Crystal; Case; Method; Remark; Result
atomic F adsorbed on chlorinated rutile TiO2(110), with 2.6 terminal Cl and 2.6 bridging Cl per nm²; surface coverage 0.87 /nm²; rev-vdW-DF2//r2SCAN+rVV10; "not checked against measurements; depends on the slab's thickness; a bond of the surface opens"; "adsorption energy (negative if bound) -3.52 eV; adsorption energy (against half a free F2 molecule) -2.34 eV"
4H-SiC; native carbon interstitial adjacent to a phosphorus dopant on a silicon site (Cᵢ–P_Si), 4H polytype, charge +1, spin 1, on the hexagonal site of Si, about Cs symmetry, nucleus: P with 4 C at 1.70 to 1.82 Å, part of the defect, 2.61 Å from the atom with the most spin; DD-PBE0 on HSE06 geometries; the isotropic part lacks core polarization; "isotropic ³¹P hyperfine coupling a 165 MHz; axial ³¹P hyperfine coupling b (A∥ = a + 2b) 9.94 MHz"